First-principles data

crystal; system; method; remark; longitudinal sound speed along c at open circuit [km/s]
wurtzite-type Ga0.75Sc0.25N with indium substituted on 4.17% of the cation sites; fully relaxed, single Ga34Sc12In2N48 SQS; GGA-PBEsol; not checked against measurements; 7.05
wurtzite-type AlN with lutetium substituted on 8.33% of the cation sites; fully relaxed, single Al44Lu4N48 SQS; GGA-PBEsol; -; 9.09
wurtzite-type AlN with lutetium substituted on 33.3% of the cation sites; (0001) film, +2% biaxial strain, one Al32Lu16N48 SQS; r²SCAN; not checked against measurements; 6.50
wurtzite AlN with Sc on 50% of the cation sites, with the dopants filling whole columns along c; stress-free, Al24Sc24N48 cell; LDA; -; 7.99
wurtzite-type AlN with lanthanum substituted on 16.7% of the cation sites; (0001) film, 0% biaxial strain, one Al40La8N48 SQS; r²SCAN; not checked against measurements; 8.74
Si-substituted wurtzite GaN (cation-site fraction 6.25%) with compensating cation vacancies (cation-site fraction 2.08%); fully relaxed, single Ga44Si3N48 SQS; r²SCAN; not checked against measurements; 8.20
wurtzite AlN with Ge on 6.25% of the cation sites and compensating vacancies on 2.08% of the cation sites; stress-free, one quasi-random Al44Ge3N48 cell; LDA; -; 10.47
wurtzite GaN with In on 16.7% of the cation sites; (0001) film at -1% biaxial strain, one quasi-random Ga40In8N48 cell; r2SCAN+rVV10; not checked against measurements; 7.77
wurtzite AlN with Ga on 4.17% of the cation sites and Y on 4.17% of the cation sites; stress-free, one quasi-random Al44Ga2Y2N48 cell; r2SCAN+rVV10; -; 10.46
In-doped wurtzite AlN with In on 25% of cation sites, filling adjacent (0001) planes one after another; supercell of Al36In12N48, σ_ij = 0 for all components; r2SCAN+rVV10; -; 9.30
wurtzite AlN with 8.33% Mg and 8.33% Zr on the cation sublattice; (0001) film, +2% biaxial strain, one Al40Mg4Zr4N48 SQS; r2SCAN+rVV10; not checked against measurements; 9.41
Mg-doped wurtzite AlN with 6.25% cation substitution and compensating N vacancies on 2.08% of N sites; fully relaxed, single Al45Mg3N47 SQS; HSE; -; 10.76
wurtzite AlN with 25% Ca and 25% Ge on the cation sublattice; fully relaxed, single Al24Ca12Ge12N48 SQS; HSE; -; 8.44
wurtzite-type AlN with indium substituted on 33.3% of the cation sites; (0001) film, +3% biaxial strain, one Al32In16N48 SQS; GGA-PBEsol; not checked against measurements; 7.73
Sc-doped wurtzite GaN with Sc on 33.3% of cation sites, filling adjacent (0001) planes one after another; supercell of Ga32Sc16N48, σ_ij = 0 for all components; r2SCAN+rVV10; not checked against measurements; 7.66
wurtzite GaN with 8.33% Ca and 8.33% Hf on the cation sublattice; fully relaxed, single Ga40Ca4Hf4N48 SQS; LDA; not checked against measurements; 7.01
wurtzite-type Al0.67Sc0.33N with gallium substituted on 8.33% of the cation sites; (0001) film, +2% biaxial strain, one Al28Sc16Ga4N48 SQS; r2SCAN+rVV10; not checked against measurements; 8.26
wurtzite Al0.75Sc0.25N with 2.08% Zn on the cation sublattice and 2.08% O on the anion sublattice; fully relaxed, single Al35Sc12ZnN47O SQS; r2SCAN+rVV10; -; 9.30
wurtzite-type AlN with scandium substituted on 50% of the cation sites; fully relaxed, single Al24Sc24N48 SQS; r2SCAN+rVV10; -; 7.96
wurtzite AlN with Mg on 8.33% of the cation sites and Ti on 8.33% of the cation sites; (0001) film at +3% biaxial strain, one quasi-random Al40Mg4Ti4N48 cell; r2SCAN+rVV10; not checked against measurements; 9.45
wurtzite AlN with 8.33% Ca and 8.33% Si on the cation sublattice; (0001) film, -1% biaxial strain, one Al40Ca4Si4N48 SQS; GGA-PBEsol; not checked against measurements; 10.36
O-doped wurtzite AlN with O on 6.25% of anion sites and charge-compensating vacancies on 2.08% of cation sites; supercell of Al47N45O3, σ_ij = 0 for all components; GGA-PBEsol; -; 10.60
wurtzite AlN with 25% Ca and 25% Zr on the cation sublattice; fully relaxed, single Al24Ca12Zr12N48 SQS; HSE; -; 7.17
wurtzite Al0.75Sc0.25N with 8.33% Zn and 8.33% Zr on the cation sublattice; fully relaxed, single Al28Sc12Zr4Zn4N48 SQS; r²SCAN; -; 8.24